vdW-DF-cx gives a (110)-oriented surface of antifluorite Li$_2$Te (11.5 Å film) an electron affinity χ of 2.11 eV.
PBE predicts that the (100) surface of InGa2As3 (Imm2) (6.1 Å film) has an electron affinity χ of 4.52 eV.
HSE06 predicts that a (110)-oriented surface of half-Heusler ScAuSn (4.5 Å film) (remark: doubtful: the step to a band edge, which was taken from another method's bands, may not hold here) has an electron affinity χ of 3.46 eV.
HSE06@PBE predicts that a (001)-oriented surface of rocksalt MgO (6.3 Å film) has an electron affinity χ of 1.44 eV. Experimentally, MgO (Fm-3m) has an electron affinity of 1 eV.